crystal; symmetry; case; functional; remark; result
otherwise clean GaN(10-10) surface; -; "reaction SiH3* → SiH2* + H* (decomposition of an adsorbed fragment; the group's H moves to a surface Ga atom that is three or more bonds from its site, and its Si atom bonds to a surface N atom that is two bonds from its site) at two bonded surface atoms (Ga-H and N-SiH3), 1.32 nm² supercell"; transition-state theory on HSE06-D3(BJ)//r2SCAN+rVV10; r2SCAN+rVV10 missed its lab check on barriers; "decadic logarithm of the kinetic constant for passing over the barrier, k in s⁻¹, at 700 °C 5.6; decadic logarithm of the kinetic constant for passing over the barrier, k in s⁻¹, at 900 °C 6.8; decadic logarithm of the kinetic constant for passing over the barrier, k in s⁻¹, at 1100 °C 7.6"
the reaction (CH3)2NNH2* → N(CH3)2* + NH2* on Ru(0001) precovered with 1.9 (Cp) per nm²; -; 1.59 nm² cell; optB88-vdW//rev-vdW-DF2; "the same calculation in rev-vdW-DF2 missed its lab check on clean surfaces' barriers; the clean surface's cell may differ in width"; difference in gas-referenced transition-state energy between the covered and clean surfaces (covered − clean) 0.52 eV
amorphous SiO2 with 4.1 OH per nm²; -; "band of the rock of CH3 bonded to Si (the 2nd highest in wavenumber of 3 such; one mode per cell) at the reacting site after the step O-H* + SiMe3(NEt2) → O-SiMe2(NEt2)* + CH4, 1.5 nm² cell"; DFT (PBEsol); "such values missed their lab check in r2SCAN+rVV10; one small patch, and a learned potential made the glass; the product may have lower forms"; harmonic frequency 718 cm-1
2H-molybdenum diselenide; No. 194; Mo-site Bi (Bi_Mo); DD-RSH-CAM; "not converged with the cell's size; spin-orbit coupling matters here, and is left out; this method missed its lab check"; "(0/-) acceptor level above the valence band 0.50 eV; (0/-) acceptor level below the conduction band 0.88 eV"
β-silicon nitride; -; Si-site Ge complexed with a Si-on-N antisite (Ge_Si–Si_N), charge +2, spin 1/2, on the N site with 3 Si at a mean 1.74 Å, about Cs symmetry, nucleus: N with 3 Si at 1.73 Å, 5.39 Å from the atom with the most spin, mean of 2 alike; hybrid DFT (HSE06); -; "¹⁴N principal hyperfine coupling constant (smallest in magnitude) 0.88 MHz; ¹⁴N HFC principal value Aii (second largest in magnitude) 0.90 MHz; largest-magnitude principal value of the ¹⁴N hyperfine tensor 1.72 MHz; part of the ¹⁴N hyperfine constant a_iso due to core-electron spin polarization -0.21 MHz"
amorphous In-Ga oxide (In:Ga = 1:1); -; O atom (neighbours Ga at 1.84 Å (which has 4 O), In at 2.09 Å (5 O), Ga at 2.19 Å (5 O)), defect-free, quenched sample 8, 1 eV broadening, energy scale calibrated to ZnO's measured peak; r2SCAN with half a core hole; "not checked against measurements; a learned potential made the glass"; "O K-edge absorption cross section at the 1st of 4 peaks 0.98 Mb; σ_peak (O K-edge, 2nd of 4 peaks) 0.78 Mb; oxygen K-edge X-ray absorption cross section at peak 3 of 4 0.84 Mb; O K-edge NEXAFS peak height (absolute cross section, 4th of 4 peaks) 0.60 Mb"
molybdenum; No. 229; periodically ordered alloy containing 1 Pt_Mo per 16 Mo lattice sites, uncharged Mo15Pt ordered cell, symmetry Pm-3m, pulled along [100] under uniaxial stress; RPBE; -; "σ_true (tension, ε = 12.5%) 18.8 GPa; σ_true (tension, ε = 15%) 17.5 GPa"
ZrAl3; I4/mmm; (101) surface, D023 structure, 15.6 Å slab, with a stepped cut in a cell of 8.00 × 9.06 Å at 77°, on one of the slab's two faces, for the Al atom 0.50 Å below the outermost atom; DFT (r2SCAN); -; "net Bader charge -0.41 e; shortest Al-Al interatomic distance 2.554 Å"
aqueous conversion of [Zr(C2O4)2(OH)(H2O)3]⁻ (dodecahedral, singlet, ligand bound by 4 carboxyl O) to [Zr(C2O4)2(OH)(H2O)]⁻ (octahedral, singlet, ligand bound by 4 carboxyl O); -; "balanced by liquid water; ligand, in any protonation state: oxalate"; ωB97M-V/SMD//B3LYP-D4 with no outer waters; not checked against measurements; standard Gibbs free energy change at 25 °C 6.4 kJ mol⁻¹
reactant complex of the gas-phase silylation Cu(acac)2 + SiH2Cl2 → Cu(SiHCl2)(acac) + Hacac; -; "doublet; Hacac: acetylacetone (enol), acac: acetylacetonate"; ωB97X-D3(BJ); -; "S − S(separated reactants) at 298 K and 1 bar -150.3 J/(mol K); Hirshfeld fragment charge (first reactant) 0.02 e; net spin population on the first reactant fragment 1.00"
insertion WF6(g) + GeH2(g) → W(GeH2F)F5(g); -; -; transition-state theory with Eckart tunneling on ωB97M-V//ωB97X-D3(BJ) (ωB97X-V for some structures); "this method missed its lab check on rates; may be far slower at low pressure"; "base-10 logarithm of the high-pressure-limit probability of reaction per collision at 100 °C -6.2; base-10 logarithm of the high-pressure-limit probability of reaction per collision at 200 °C -5.6; base-10 logarithm of the high-pressure-limit probability of reaction per collision at 300 °C -5.2; base-10 logarithm of the high-pressure-limit probability of reaction per collision at 400 °C -4.9"
wurtzite aluminum nitride; -; Al-site Be complexed with Al-site Zr (Be_Al–Zr_Al), q = +1, S = 1/2, approximately C1 symmetry; PBEsol on HSE06 geometries; -; "net unpaired spin on all aluminum atoms combined 0.02 electrons; net unpaired spin on all beryllium atoms combined 0.01 electrons; net unpaired spin on all nitrogen atoms combined 0.97 electrons; net unpaired spin on all zirconium atoms combined 0.00 electrons"